Simulation summary

Calculations on Ti6O [P-31c] (r2SCAN structure) with DFT-HSE06 yield a ρ₀λ product along a (constant mean free path approximation) of 25.7 ×10⁻¹⁶ Ω m², a ρ₀λ product along c (constant mean free path approximation) of 24.2 ×10⁻¹⁶ Ω m² and a resistivity-mean free path product ρλ in the constant-λ approximation (from the orientationally averaged conductivity) of 25.2 ×10⁻¹⁶ Ω m².

Calculations on MoO2Cl2 adsorbed on OH-passivated 4H-SiC(0001) (one Si–OH bond per topmost Si) (lateral cell area 0.98 nm², under 10 Pa of gas) with transition-state theory on HSE06-D3(BJ)//r²SCAN+rVV10 (remark: not checked against measurements; on the hexagonally stacked one of this polytype's two terraces) yield a log10(equilibrium coverage) of the molecularly adsorbed species at 250 °C, as a fraction of sites and with reactions neglected of -8.3.

With rev-vdW-DF2, we obtain for the reaction AlH2(N(CH3)2)* → AlH2* + N(CH3)2* on Al/Ni-terminated NiAl(110) (remark: this method missed its lab check) a transition-state energy relative to the adsorbed reactant of 1.04 eV and a transition-state level on the energy profile, with the gas-phase reactant as zero of -1.35 eV.

With transition-state theory on r²SCAN+rVV10, we obtain for the reaction C6H6N* + H* → aniline at a full inhibitor layer of aniline (bound by aniline + OH* → C6H6N* + H2O; 4.2 per nm²) on amorphous HfO2 with 6.7 OH per 100 Å² of surface (cell footprint 1.19 nm²) (remark: this method missed its lab check on layers' densities and losses; a higher saddle may lie on the way; an unconfirmed saddle; one patch of a glass that a learned potential made; with estimated vibrations) an Arrhenius activation energy of the forward reaction at 250 °C of 0.72 eV, a decadic logarithm of the prefactor k_0 (in s⁻¹) for the forward step at 250 °C of 13.5, a decadic logarithm of the rate constant for the forward step in s⁻¹ at 250 °C of 6.5 and a log10 of the reverse rate constant in s⁻¹ at 250 °C of 2.8.

With DFT-r2SCAN, we obtain for Si-site Zr complexed with O-site F in low quartz (silicon dioxide) (defect charge of +1) a net Bader charge of one oxygen atom located 4.8 Å from the centre of the defect of -1.61 e and a net Bader charge of one oxygen atom located 6.0 Å from the centre of the defect of -1.61 e.

With r²SCAN+rVV10, we obtain for Hf(NO3)4 adsorbed on a full inhibitor layer of acetic acid (bound by AcOH → C2H3O2* + ½ H2; 6.7 per nm²), less one molecule per cell, on clean (111) facet of Cu (cell footprint 1.48 nm²) a closest approach of the molecule's O to any surface Cu atom of 2.72 Å, a height of the precursor Hf atom above the topmost heavy atom of the undisturbed layer of 2.3 Å and a Bader net charge of the adsorbate of -0.30 e.

Calculations on the Si vacancy in niobium disilicide (NbSi2) [P6_222] with r²SCAN + transition-state theory with r²SCAN vibrations (remark: this method missed its lab check on diffusion in compounds) yield a log10(D_defect,c / cm² s⁻¹) at 300 °C of -9.6.

With transition-state theory on optB88-vdW//r²SCAN+rVV10, we obtain for the reaction HfCl4 → HfCl3* + Cl* at a full inhibitor layer of acetic acid (bound by AcOH + OH* → C2H3O2* + H2O; 5.7 per nm²) on (0001) surface of wurtzite CoO bearing 5.7 bridging OH groups per square nanometre, representing cobalt native oxide (lateral cell area 1.40 nm², under 10 Pa of gas) (remark: not checked against measurements; an unconfirmed saddle; in the adsorbed product the ligand only bridges to the surface; the product can fall back, so it assumes a further step that takes 1 s; this method nearly closes the oxide's gap; with estimated vibrations) a base-10 logarithm of the per-site net rate in s⁻¹ at 150 °C, assuming no competing reactions of -19.8, a base-10 logarithm of the per-site net rate in s⁻¹ at 250 °C, assuming no competing reactions of -18.5 and a base-10 logarithm of the per-site net rate in s⁻¹ at 350 °C, assuming no competing reactions of -17.6.

With r²SCAN+rVV10, we obtain for the reaction H(g) → H(surface) on Ir(111) surface carrying 15.7 adsorbed hydrogen atoms per nm², with no termination before adsorption (simulation cell with a 0.76 nm² cross-section parallel to the surface) (remark: this method missed its lab check) an average ΔE of reaction over the coverage range from zero to the present coverage of -2.79 eV.

With HSE06 on r²SCAN geometries, we obtain for an O atom (bonded to 2 In, 1 Ga and 1 Zn at 1.88 to 2.16 Å) in amorphous multicomponent oxide with In, Ga and Zn cations in a mole ratio of 3:1:2 (no defects, quench #2) (remark: such values missed their lab check; a learned potential made the glass) an oxygen-17 quadrupolar coupling C_Q of 3.04 MHz.

With DD-r²SCAN, we obtain for the vacancy complexed with substitutional Ge in silicon-I (ground-state configuration along the migration path) (remark: a rival form or path lies close; the same calculation in r2SCAN missed its lab check) a relaxation volume of the defect with charge 0 of -18.4 Å³.

With r²SCAN on r²SCAN+rVV10 geometries, we obtain for a surface Si atom (bonded to H, 4 Ni and Si; 0.1 Å above the adsorbate-free surface's top heavy atom) beside reacted GeH4 (split into GeH3 (on Ni and Si) and H (on Si)) on pristine NiSi(010) in the Pnma setting with b as the smallest lattice parameter (at a coverage of 0.89/nm²) (remark: the thin slab distorts; the surface is metastable, as it has a lower form; other products may be lower) a Bader effective charge of silicon in the ground state of 0.84 e and an atoms-in-molecules (AIM) charge on Si with the core vacancy present and its charge counted of -0.08 e.